Simulation summary

Task: estimate the r2SCAN+rVV10 result for ordered Hf0.5Zr0.5S2 in P-1 (remark: doubtful: it includes the strain energy of another functional's geometry).
Answer: energy measured from that of the C2/m ordering with an unlike-pair fraction of 33% 0.218 meV per atom